Relaxed structures from a DFT study of Ge on Si's site at the Si core of the 90° Shockley partial in SiC (F-43m)

They can include metastable forms and reference structures, such as a clean host or a free molecule. Learned potentials proposed many of the starting structures, and made any amorphous part.

The defect in the dipole's cell (C288GeSi287), relaxed in r2SCAN:
576
Lattice="15.0888 -15.1411 0.0158 16.9147 15.1411 -0.0209 0 0 12.3218" pbc="T T T"
C 12.054 -10.414 0.01
Si 13.837 -9.778 0.009
C 8.443 -7.881 0.016
C 13.824 -7.883 0.007
Si 15.609 -7.254 0.006
C 15.645 -5.363 0.006
C 20.928 -5.38 0.006
Si 22.7 -4.786 0.023
Si 6.596 -4.701 0.011
Si 17.433 -4.734 0.004
C 22.753 -2.9 0.024
C 27.845 -2.917 0.007
C 6.516 -2.815 0.004
C 12.195 -2.823 0.001
C 17.54 -2.845 0.002
Si 2.873 -2.196 0.009
Si 14.035 -2.197 0.003
C 2.614 -0.309 0.029
C 14.296 -0.313 0.005
Si 0.809 0.321 0.003
Si 6.042 0.356 0.002
C 16.279 2.212 -0.001
C 27.268 2.158 0.005
C 11.073 2.349 -0.005
Si 18.081 2.843 -0.005
Si 29.044 2.83 -0.007
Si 12.827 2.901 0.001
C 18.154 4.733 0.001
C 23.549 4.683 0.028
C 12.868 4.766 0.006
Si 25.352 5.332 0.004
Si 14.631 5.379 0.003
Si 19.95 5.354 0.005
C 9.34 7.244 -0.003
C 14.637 7.256 0.006
C 19.966 7.252 0.002
Si 11.104 7.853 0.02
Si 16.401 7.888 0
Si 21.754 7.886 0.006
C 11.081 9.715 0.047
C 16.363 9.775 -0.004
C 21.728 9.786 -0.004
Si 12.827 10.355 0.005
Si 18.127 10.409 -0.008
C 18.029 12.298 -0.016
Si 14.47 12.908 -0.018
Si 10.949 0.505 0.127
Si 23.545 2.757 0.065
Si 24.523 -2.324 0.17
C 25.057 -0.5 0.606
Ge 8.829 0.486 1.153
C 26.591 -0.493 1.316
C 9.404 -2.729 1.447
C 13.052 -12.935 1.546
Si 14.814 -12.296 1.549
C 14.738 -10.406 1.548
C 20.031 -10.368 1.53
Si 16.506 -9.771 1.547
C 11.131 -7.886 1.547
C 16.492 -7.885 1.545
C 21.776 -7.88 1.538
Si 12.93 -7.253 1.548
Si 18.262 -7.251 1.544
C 12.967 -5.352 1.548
C 18.293 -5.369 1.544
C 7.549 -5.299 1.547
Si 20.067 -4.753 1.546
Si 9.366 -4.66 1.508
Si 14.773 -4.729 1.547
C 20.15 -2.869 1.54
C 14.88 -2.836 1.549
Si 11.337 -2.151 1.527
Si 16.698 -2.204 1.54
C 22.173 -0.381 1.49
C 16.939 -0.318 1.527
Si 18.763 0.311 1.499
Si 30.173 0.312 1.51
C 3.261 2.228 1.532
C 13.649 2.221 1.542
C 18.962 2.2 1.529
C 8.447 2.376 1.47
Si 20.796 2.805 1.534
Si 4.984 2.902 1.515
Si 15.427 2.851 1.542
Si 10.204 2.96 1.529
C 15.496 4.737 1.543
C 20.847 4.71 1.543
C 26.244 4.667 1.539
C 10.225 4.805 1.539
Si 6.696 5.404 1.508
Si 11.992 5.386 1.546
Si 17.275 5.369 1.541
C 17.29 7.259 1.541
C 22.667 7.252 1.549
Si 13.749 7.875 1.547
Si 19.071 7.891 1.54
C 13.714 9.751 1.549
C 19.04 9.787 1.536
Si 15.463 10.396 1.536
Si 20.82 10.43 1.534
C 15.37 12.281 1.523
Si 17.109 12.93 1.523
C 16.886 14.821 1.517
Si 11.132 -9.803 1.551
Si 23.546 -7.292 1.551
Si 7.545 -7.231 1.559
C 23.542 -5.445 1.559
Si 25.292 -4.838 1.626
C 3.823 -2.814 1.554
Si 21.925 -2.272 1.554
Si 26.965 -2.329 1.555
Si 5.61 -2.147 1.567
C 5.339 -0.259 1.607
C 11.758 -0.297 1.592
Si 3.481 0.342 1.56
Si 13.505 0.329 1.562
Si 26.269 2.728 1.552
Si 22.654 5.329 1.567
C 11.991 7.247 1.557
C 25.263 -2.995 1.715
C 24.384 2.108 1.656
Si 23.921 0.233 1.869
Si 8.603 -2.115 3.033
C 9.118 -0.304 2.958
C 29.277 -0.336 3.01
Si 21.342 0.269 3.019
Si 27.401 0.265 2.963
Si 7.576 2.957 3.021
C 7.578 4.81 3.046
C 15.715 -12.926 3.088
Si 17.465 -12.287 3.091
C 12.051 -10.422 3.088
C 17.395 -10.402 3.086
Si 13.834 -9.782 3.087
Si 19.15 -9.761 3.08
C 8.442 -7.884 3.096
C 13.824 -7.887 3.086
C 19.132 -7.888 3.083
Si 15.608 -7.256 3.085
Si 20.895 -7.273 3.081
Si 10.237 -7.231 3.084
C 15.646 -5.366 3.085
C 20.904 -5.416 3.085
C 10.257 -5.302 3.071
Si 22.67 -4.845 3.092
Si 12.081 -4.704 3.087
Si 17.432 -4.735 3.083
Si 6.652 -4.639 3.094
C 22.677 -3.019 3.09
C 27.848 -2.903 3.102
C 12.165 -2.804 3.097
C 17.536 -2.847 3.081
C 6.646 -2.672 3.093
Si 2.866 -2.198 3.087
Si 14.026 -2.191 3.091
Si 19.327 -2.223 3.078
C 2.624 -0.307 3.084
C 14.301 -0.307 3.114
C 19.548 -0.335 3.057
Si 0.822 0.323 3.068
Si 10.876 0.344 3.107
Si 16.108 0.324 3.087
C 11.015 2.237 3.062
C 16.287 2.212 3.079
C 21.659 2.157 3.097
C 27.243 2.164 3.064
C 5.823 2.351 3.068
Si 18.088 2.841 3.074
Si 29.033 2.819 3.06
Si 12.791 2.855 3.078
C 12.847 4.736 3.084
C 18.16 4.735 3.079
C 23.546 4.682 3.129
Si 25.353 5.328 3.086
Si 9.343 5.403 3.075
Si 14.619 5.363 3.083
Si 19.957 5.358 3.083
C 14.629 7.245 3.085
C 9.339 7.255 3.083
C 19.977 7.264 3.08
Si 11.108 7.849 3.103
Si 16.396 7.883 3.081
Si 21.771 7.905 3.085
C 11.091 9.7 3.13
C 16.359 9.77 3.077
C 21.762 9.829 3.075
Si 12.827 10.359 3.095
Si 18.124 10.407 3.073
C 18.025 12.296 3.064
Si 14.465 12.917 3.055
Si 6.02 0.5 3.21
Si 23.534 2.758 3.185
Si 24.357 -2.348 3.267
C 23.845 -0.513 3.732
Si 8.106 0.51 4.266
C 22.306 -0.502 4.405
C 26.733 -0.38 4.547
C 13.038 -12.938 4.621
Si 14.808 -12.301 4.626
C 14.734 -10.41 4.628
C 20.029 -10.363 4.63
Si 11.15 -9.781 4.629
Si 16.504 -9.774 4.626
C 11.141 -7.873 4.623
C 16.489 -7.888 4.626
C 21.777 -7.877 4.623
Si 18.259 -7.255 4.623
Si 23.546 -7.282 4.639
Si 7.544 -7.233 4.637
Si 12.936 -7.248 4.625
C 12.972 -5.352 4.622
C 18.288 -5.376 4.624
C 23.544 -5.428 4.645
C 7.549 -5.303 4.633
Si 20.061 -4.766 4.624
Si 9.366 -4.668 4.627
Si 14.776 -4.73 4.624
C 20.136 -2.892 4.621
C 3.806 -2.832 4.622
C 14.887 -2.841 4.625
C 9.405 -2.745 4.627
Si 21.907 -2.329 4.612
Si 26.959 -2.272 4.632
Si 16.7 -2.204 4.622
Si 5.574 -2.146 4.627
C 16.942 -0.318 4.622
Si 3.419 0.335 4.643
Si 18.745 0.315 4.603
Si 30.152 0.309 4.569
C 3.253 2.229 4.621
C 13.639 2.222 4.622
C 18.95 2.205 4.618
C 8.437 2.322 4.553
Si 15.425 2.847 4.618
Si 20.776 2.82 4.621
Si 26.339 2.807 4.637
Si 4.978 2.909 4.619
Si 10.194 2.902 4.601
C 15.494 4.735 4.622
C 20.84 4.72 4.627
C 26.28 4.712 4.622
C 10.215 4.768 4.61
Si 22.648 5.341 4.649
Si 6.697 5.404 4.596
Si 11.984 5.371 4.627
Si 17.275 5.365 4.62
C 11.987 7.236 4.639
C 17.289 7.256 4.62
C 22.664 7.259 4.63
Si 13.747 7.867 4.627
Si 19.07 7.886 4.62
C 13.716 9.742 4.628
C 19.036 9.78 4.613
Si 15.462 10.396 4.615
Si 20.814 10.421 4.613
C 15.369 12.286 4.601
Si 17.109 12.932 4.601
C 16.888 14.824 4.582
Si 25.301 -4.826 4.684
C 25.278 -2.974 4.74
Si 11.298 -2.155 4.654
C 5.164 -0.282 4.677
C 11.593 -0.271 4.702
Si 13.445 0.339 4.652
C 24.558 2.142 4.741
Si 24.989 0.259 4.954
C 7.82 -0.285 5.97
Si 21.515 0.26 6.049
Si 8.319 -2.14 6.096
C 19.636 -0.338 6.103
C 29.36 -0.339 6.125
Si 27.567 0.263 6.081
C 21.691 2.158 6.138
C 5.873 2.257 6.144
Si 7.587 2.935 6.104
C 7.578 4.791 6.129
Si 9.344 5.387 6.149
C 18.029 12.298 6.145
Si 14.47 12.907 6.143
C 15.707 -12.927 6.169
Si 17.457 -12.285 6.17
C 12.054 -10.415 6.17
C 17.394 -10.398 6.167
Si 13.837 -9.778 6.17
Si 19.147 -9.742 6.162
C 8.443 -7.882 6.178
C 13.824 -7.883 6.167
C 19.137 -7.869 6.164
Si 15.608 -7.254 6.167
Si 20.906 -7.253 6.163
Si 10.242 -7.242 6.165
C 15.646 -5.363 6.166
C 20.927 -5.38 6.168
C 10.274 -5.332 6.153
Si 22.7 -4.786 6.184
Si 6.6 -4.695 6.172
Si 12.092 -4.716 6.163
Si 17.433 -4.734 6.164
C 22.753 -2.9 6.185
C 27.845 -2.917 6.168
C 6.523 -2.804 6.167
C 12.198 -2.825 6.163
C 17.54 -2.845 6.162
Si 2.873 -2.196 6.17
Si 14.036 -2.197 6.165
Si 19.338 -2.22 6.154
C 2.613 -0.308 6.189
C 14.301 -0.314 6.168
Si 0.809 0.321 6.162
Si 16.098 0.323 6.154
Si 6.046 0.361 6.177
C 16.28 2.212 6.16
C 27.268 2.158 6.166
C 11.073 2.347 6.155
Si 18.081 2.843 6.156
Si 23.545 2.757 6.226
Si 29.044 2.83 6.154
Si 12.825 2.899 6.162
C 18.154 4.734 6.162
C 23.549 4.683 6.189
C 12.868 4.765 6.167
Si 25.352 5.331 6.165
Si 14.63 5.378 6.164
Si 19.951 5.355 6.166
C 9.34 7.242 6.159
C 14.636 7.255 6.167
C 19.967 7.253 6.163
Si 11.104 7.852 6.181
Si 16.4 7.888 6.161
Si 21.756 7.888 6.167
C 11.081 9.715 6.208
C 16.363 9.775 6.157
C 21.73 9.789 6.157
Si 12.827 10.355 6.166
Si 18.127 10.409 6.153
Si 24.523 -2.324 6.331
Si 10.919 0.501 6.299
C 25.057 -0.5 6.767
Si 8.816 0.504 7.324
C 26.591 -0.493 7.477
C 9.411 -2.734 7.61
C 8.449 2.318 7.628
C 13.052 -12.935 7.706
Si 14.813 -12.295 7.71
C 14.738 -10.406 7.709
C 20.029 -10.366 7.69
Si 11.132 -9.804 7.712
Si 16.506 -9.771 7.707
C 11.131 -7.888 7.708
C 16.491 -7.884 7.706
C 21.775 -7.881 7.699
Si 12.931 -7.254 7.709
Si 18.261 -7.251 7.705
Si 23.546 -7.293 7.712
Si 7.545 -7.231 7.72
C 12.968 -5.353 7.709
C 18.293 -5.369 7.705
C 23.542 -5.446 7.72
C 7.55 -5.297 7.708
Si 20.067 -4.752 7.707
Si 9.368 -4.663 7.669
Si 14.773 -4.73 7.708
C 20.15 -2.868 7.701
C 3.822 -2.814 7.715
C 14.881 -2.837 7.71
Si 21.925 -2.272 7.715
Si 26.965 -2.329 7.716
Si 11.34 -2.152 7.688
Si 16.699 -2.204 7.701
Si 5.607 -2.144 7.728
C 22.173 -0.381 7.651
C 16.94 -0.318 7.689
Si 3.475 0.343 7.721
Si 13.504 0.329 7.72
Si 18.764 0.311 7.66
Si 30.172 0.312 7.671
C 3.258 2.229 7.692
C 13.649 2.22 7.703
C 18.962 2.2 7.69
Si 26.269 2.727 7.713
Si 20.796 2.805 7.695
Si 4.98 2.905 7.675
Si 10.2 2.947 7.686
Si 15.427 2.85 7.702
C 15.496 4.737 7.704
C 20.847 4.71 7.704
C 26.244 4.667 7.7
C 10.219 4.795 7.7
Si 22.655 5.329 7.728
Si 6.696 5.402 7.669
Si 11.989 5.381 7.706
Si 17.275 5.368 7.702
C 11.988 7.243 7.718
C 17.29 7.259 7.702
C 22.668 7.253 7.71
Si 13.747 7.873 7.708
Si 19.071 7.891 7.701
C 13.713 9.749 7.71
C 19.04 9.787 7.696
Si 15.462 10.395 7.697
Si 20.82 10.431 7.696
C 15.369 12.28 7.684
Si 17.107 12.93 7.683
C 16.884 14.821 7.677
Si 25.291 -4.838 7.786
C 5.327 -0.258 7.768
C 11.76 -0.299 7.751
C 24.384 2.108 7.817
C 25.263 -2.995 7.876
Si 23.921 0.233 8.03
C 9.097 -0.278 9.046
Si 27.401 0.265 9.124
C 15.713 -12.926 9.248
C 12.051 -10.422 9.249
C 17.394 -10.402 9.247
Si 13.834 -9.782 9.248
Si 19.149 -9.76 9.241
C 13.824 -7.887 9.247
C 19.131 -7.888 9.243
Si 15.608 -7.256 9.246
Si 20.895 -7.272 9.241
Si 10.237 -7.232 9.244
C 15.647 -5.366 9.246
C 20.903 -5.415 9.246
C 10.258 -5.305 9.231
Si 12.082 -4.705 9.248
Si 17.432 -4.735 9.245
C 17.537 -2.847 9.242
Si 2.864 -2.198 9.248
Si 19.327 -2.223 9.239
Si 8.602 -2.105 9.181
C 2.617 -0.307 9.244
C 19.549 -0.335 9.218
C 29.277 -0.336 9.171
Si 0.819 0.323 9.229
Si 16.108 0.324 9.247
Si 21.342 0.269 9.18
C 11.016 2.237 9.222
C 16.287 2.212 9.24
C 27.243 2.164 9.225
C 5.819 2.354 9.226
Si 18.088 2.841 9.235
Si 29.032 2.819 9.221
Si 7.576 2.947 9.176
Si 12.79 2.855 9.238
C 12.846 4.735 9.245
C 18.16 4.735 9.24
C 7.579 4.802 9.203
Si 25.353 5.328 9.247
Si 9.342 5.399 9.235
Si 14.619 5.363 9.244
Si 19.957 5.358 9.243
C 14.629 7.244 9.246
C 9.338 7.252 9.244
C 19.977 7.264 9.241
Si 16.396 7.882 9.242
Si 21.771 7.905 9.246
C 16.359 9.77 9.237
C 21.762 9.829 9.236
Si 18.123 10.406 9.234
C 18.023 12.295 9.224
Si 14.464 12.916 9.216
Si 17.463 -12.286 9.252
C 8.443 -7.884 9.257
Si 22.669 -4.845 9.253
Si 6.652 -4.637 9.254
C 22.676 -3.019 9.251
C 27.848 -2.903 9.263
C 12.166 -2.806 9.257
C 6.645 -2.668 9.251
Si 14.026 -2.191 9.252
C 14.301 -0.308 9.272
Si 10.867 0.347 9.25
C 21.659 2.157 9.258
Si 23.534 2.758 9.346
C 23.546 4.682 9.289
Si 11.107 7.847 9.264
C 11.09 9.699 9.291
Si 12.826 10.358 9.255
Si 24.357 -2.348 9.428
Si 6.005 0.502 9.365
C 23.845 -0.513 9.893
Si 8.099 0.509 10.387
C 22.306 -0.502 10.566
C 26.734 -0.38 10.709
Si 30.152 0.309 10.731
C 8.436 2.317 10.712
C 16.887 14.824 10.744
C 13.038 -12.938 10.783
Si 14.808 -12.301 10.788
C 14.734 -10.41 10.789
C 20.028 -10.363 10.79
Si 11.15 -9.781 10.79
Si 16.504 -9.774 10.788
C 11.141 -7.873 10.784
C 16.489 -7.888 10.787
C 21.777 -7.877 10.781
Si 18.259 -7.255 10.784
Si 23.546 -7.282 10.799
Si 7.544 -7.233 10.797
Si 12.936 -7.248 10.786
C 12.972 -5.352 10.784
C 18.288 -5.376 10.785
C 23.544 -5.428 10.806
C 7.549 -5.303 10.793
Si 20.061 -4.766 10.784
Si 25.301 -4.826 10.845
Si 9.365 -4.667 10.782
Si 14.776 -4.73 10.786
C 20.136 -2.892 10.782
C 3.804 -2.833 10.782
C 14.887 -2.841 10.786
C 9.404 -2.741 10.776
Si 21.907 -2.329 10.773
Si 26.96 -2.272 10.793
Si 11.296 -2.157 10.812
Si 16.7 -2.204 10.783
Si 5.571 -2.146 10.787
C 5.152 -0.283 10.83
C 16.941 -0.318 10.783
Si 3.411 0.335 10.802
Si 13.444 0.34 10.807
Si 18.744 0.315 10.765
C 3.251 2.229 10.781
C 13.638 2.222 10.783
C 18.95 2.205 10.779
Si 15.425 2.847 10.779
Si 20.776 2.82 10.782
Si 26.339 2.807 10.798
Si 4.976 2.909 10.779
Si 10.192 2.9 10.759
C 15.494 4.735 10.783
C 20.84 4.72 10.788
C 26.28 4.712 10.783
C 10.215 4.766 10.771
Si 22.648 5.341 10.81
Si 6.696 5.404 10.753
Si 11.983 5.37 10.788
Si 17.275 5.365 10.78
C 11.986 7.236 10.8
C 17.289 7.255 10.781
C 22.664 7.258 10.791
Si 13.747 7.867 10.788
Si 19.069 7.886 10.781
C 13.716 9.741 10.789
C 19.035 9.779 10.774
Si 15.461 10.396 10.776
Si 20.813 10.421 10.774
C 15.368 12.286 10.763
Si 17.109 12.931 10.762
C 25.278 -2.974 10.901
C 11.583 -0.271 10.851
C 24.558 2.142 10.902
Si 24.989 0.259 11.115
C 7.787 -0.322 12.056
Si 8.308 -2.152 12.241
Si 21.515 0.26 12.21
Si 27.567 0.264 12.242
C 15.708 -12.927 12.33
Si 17.457 -12.285 12.332
C 17.394 -10.398 12.329
Si 19.148 -9.743 12.323
C 19.137 -7.869 12.325
Si 20.906 -7.253 12.323
Si 10.241 -7.24 12.326
C 10.272 -5.328 12.312
Si 12.09 -4.715 12.324
Si 19.338 -2.221 12.315
C 19.636 -0.338 12.264
C 29.36 -0.339 12.286
Si 16.096 0.323 12.314
C 21.691 2.158 12.299
C 5.873 2.254 12.302
Si 7.583 2.944 12.261
C 7.576 4.798 12.285
Si 9.344 5.39 12.309
